Simulation summary

DFT (LDA) run on intermetallic Sc₃CoRh₂Pt₆ (space group C2/m) finished: net spin moment = 0.14 μB per atom
DFT-r2SCAN run on YAsTe (space group Pnma) finished: longest Y bond length in the first coordination shell = 3.373 Å
HSE06+D3 run on AlGa₃Te₃Se (space group Cm), (001) in-plane biaxial strain of +0.5% finished: calculated min. direct gap = 1.403 eV, energy difference ΔE with respect to the unstrained lattice = 0.434 meV/atom, mean in-plane stress (negative in compression) = 0.504 GPa
DFT-PBEsol run on Hf4Ru5Li (space group P4/mmm), on the lattice of Hf4Ru5Zn finished: G_Hill = 76.31 GPa, Young's modulus E in the Hill approximation = 199.9 GPa, stiffness matrix element C11 = 331.3 GPa, stiffness matrix element C12 = 111.9 GPa, stiffness matrix element C13 = 97.67 GPa, stiffness matrix element C33 = 304.1 GPa
DFT (LDA) run on MoCu3S4 (space group P-43m) (remark: doubtful: it includes the strain energy of another functional's geometry) finished: formation energy from the elements = -0.42 eV per atom
MS0 run on Pb₇STe₆ (space group R3̄m) finished: calculated bandgap = 0.72 eV
PET-OMat-S (machine-learned potential) run on titanium cobalt nickel silicide (Ti₄CoNi₃Si₄) (space group Pm), ε_[010] = -4.5%, uniaxial finished: cell volume per atom = 13.0 Å3/atom
r²SCAN+rVV10 run on TiMnIrRu (space group P42/mmc) finished: formation energy from the elements = -0.66 eV per atom
DFT-PBEsol run on intermetallic Rb₂KCu₃Bi₂ (space group R3̄m) finished: harmonic average of the effective mass of holes over crystal directions = 0.654 m_0
MACE-MPA-0 (machine-learned potential) run on tin silicide (Sn₅Si₃) (space group P4̄m2) finished: stiffness matrix element C44 = 18.95 GPa, Poisson's ratio (Hill) = 0.362, Vickers hardness predicted by an empirical model = 2.436 GPa, polycrystalline longitudinal sound velocity = 3.923 km s⁻¹, polycrystalline shear wave velocity = 1.825 km s⁻¹, ΘD (elastic) = 199.0 K
optB88-vdW run on In₂Al₄As₅P (space group P3m1) finished: calculated bandgap = 1.02 eV
DFT-r2SCAN run on NaIn₃As₂S₂ (space group P4̄m2) finished: harmonic average of the effective mass of holes over crystal directions = 0.257 m_0